formula & space group & case & experiment & functional & remark & result \\
\hline
BaMnZn2 & P4/mmm, No. 123 & no spin & - & LAK & doubtful: it includes the strain energy of another functional's geometry & energy relative to the FM-initialized state 2710 meV per Mn atom \\
NbSiC2 & P3m1, No. 156 & +0.8% biaxial strain in the (0001) plane & - & DFT (PBE) & - & theoretical energy gap 0.00 eV \\
Sc2AlAs3 & P-6m2, No. 187 & - & - & DFT (PBEsol) & - & cell parameter a 3.781 Å; c 9.558 Å; volumetric mass density 4.794 g/cm3; mean nearest-neighbor separation 2.693 Å \\
YTlTe2 & I4/mcm, No. 140 & - & - & DFT (PBEsol) & doubtful & directional harmonic mean hole mass ⟨1/mh*⟩⁻¹ 0.256 m0 \\
AlW2Mo3 & Pm & +2% biaxial strain in the (100) plane & - & r2SCAN meta-GGA & - & average volume per atom 16.0 Å³/atom \\
YGaN2 & P-4m2, No. 115 & on the lattice of InGaN2 & - & PBE0 & - & theoretical lowest direct bandgap 3.941 eV \\
CrTi6C4Nb & P-6m2, No. 187 & - & - & DFT (PBEsol) & doubtful: the run may have ended in a false, metastable or unconverged electronic or spin state & D(E) averaged from about 0.4 eV below to about 0.4 eV above EF 0.763 states/eV per atom; largest local magnetic moment (spin contribution) 0.001 Bohr magnetons \\
IrPt3Ge4 & Pm, No. 6 & - & - & DFT (PBE) & - & formation energy from the elements -0.41 eV atom⁻¹ \\
La2YLuO6 & P3m1, No. 156 & - & - & MACE-MPA-0 (machine-learned potential) & - & formation energy from the elements -3.60 eV atom⁻¹ \\
rock-salt titanium(IV) carbide & - & - & - & DFT (PBE) & - & D(E) averaged from about 0.2 eV below to about 0.2 eV above EF 0.151 states/eV per atom; mean Fermi speed 5.675 10⁵ m/s \\
platinum disulphide & Fd-3m, No. 227 & - & PtS2 (P-3m1): band gap = 0.95 eV & GLLB-SC & - & theoretical energy gap 2.06 eV \\
NbPtSe2Te2 & P2/m, No. 10 & - & - & SevenNet-l3i5 (machine-learned potential) & - & average volume per atom 26.6 Å³/atom \\
HfZrSnSe6 & P3m1, No. 156 & - & - & PBE+D3(BJ) & - & formation energy from the elements -1.01 eV atom⁻¹ \\
In5AlP6 & P-4m2 & - & - & WC & - & electron effective mass m* 0.08 m0 \\
perovskite zinc metagermanate & Pnma, No. 62 & - & - & SevenNet-0 (machine-learned potential) & - & average volume per atom 9.7 Å³/atom \\
KFe2P2 & I4/mmm, No. 139 & - & - & SCAN & doubtful: it includes the strain energy of another functional's geometry & formation energy from the elements -0.44 eV atom⁻¹ \\
CsRbZrI6 & F-43m, No. 216 & - & - & DFT (PBE) & doubtful & electron effective mass m* 1.25 m0 \\
CaBi2Pb & P4/mmm, No. 123 & +1% uniaxial strain along [100] & - & r2SCAN meta-GGA & - & D(E) averaged from about 0.2 eV below to about 0.2 eV above EF 0.521 states/eV per atom; mean Fermi speed 7.344 10⁵ m/s; total energy per atom referenced to zero strain 0.229 meV per atom; stress along the uniaxial loading direction (positive for tension) 0.222 GPa \\
Al2S2Te & I41md, No. 109 & - & - & HSE06@PBE & - & theoretical energy gap 3.53 eV \\
H12CrN4Cl2I & C2/m, No. 12 & - & - & PBE0 & - & total magnetic moment per atom 0.15 μB per atom \\
hexagonal gallium monophosphide & - & - & - & DFT (PBEsol) & - & wavenumber of the lowest-lying optical phonon at the Brillouin zone centre (negative if imaginary) 73.22 1/cm \\
Ge2SbInTe5 & P3m1, No. 156 & P3m1 order with 10% unlike pairs & - & DFT-LDA & doubtful: it includes the strain energy of another functional's geometry & formation energy from the elements -0.13 eV atom⁻¹ \\
LaNi2SnPb & I4mm, No. 107 & - & - & DFT (PBE) & - & average volume per atom 22.0 Å³/atom \\
PbSi5 & C2/m, No. 12 & - & - & DFT (PBEsol) & - & average volume per atom 22.7 Å³/atom \\
SrPbTi2O6 & Amm2, No. 38 & -1% biaxial strain in the (001) plane & - & DFT (PBEsol) & - & average volume per atom 12.1 Å³/atom \\
cubic perovskite SrVO3 & - & - & - & WC & - & total magnetic moment per atom 0.00 μB per atom \\
Ho2YNi9Zn6 & P6/mmm, No. 191 & - & - & DFT (PBE) & - & average volume per atom 14.8 Å³/atom \\
Ta4GeC3 & P-43m, No. 215 & +1.5% uniaxial strain along [001] & - & PET-OMAD-S (machine-learned potential) & - & average volume per atom 16.0 Å³/atom \\
TaNbP2 & Imm2, No. 44 & +0.5% uniaxial strain along [100] & - & DFT (PBE) & doubtful: the k-mesh, or the interpolation on it, may be too coarse & wavenumber of the lowest-lying optical phonon at the Brillouin zone centre (negative if imaginary) 156.5 1/cm \\
Nb3AsP2 & Cm, No. 8 & -1% biaxial strain in the (010) plane & - & DFT (PBEsol) & - & average volume per atom 15.9 Å³/atom \\
TaMo3S4Se4 & P3m1, No. 156 & +2% biaxial strain in the (0001) plane, other dimensions held & - & rev-vdW-DF2 & - & mean nearest-neighbor separation 2.509 Å; minimum first-shell coordination distance d_min of Ta 2.583 Å; maximum distance from Ta to its first-shell neighbors 2.585 Å \\
Cr3MoAs4 & P2/m & - & - & MACE-MPA-0 (machine-learned potential) & doubtful: it relaxed to a cell whose proportions differ from the given one's by over 8%; without LO-TO splitting & maximum zone-center phonon frequency (no LO-TO splitting) 258 1/cm \\